| Crystal | Symmetry | Case | Functional | Remark | Formation energy [eV] |
|---|---|---|---|---|---|
| Hf6C | P-31m | neutral C vacancy, 28-atom cell, C-rich | DFT-PBEsol | - | 1.7 |
| Ba$_{2}$MgCu$_{3}$As$_{4}$ | P$\bar{4}$m2 | neutral vacant Cu site (5-fold site), 30-atom cell, from the pure elements | r²SCAN+rVV10+SOC | doubtful: it includes the strain energy of another functional's geometry | 0.6 |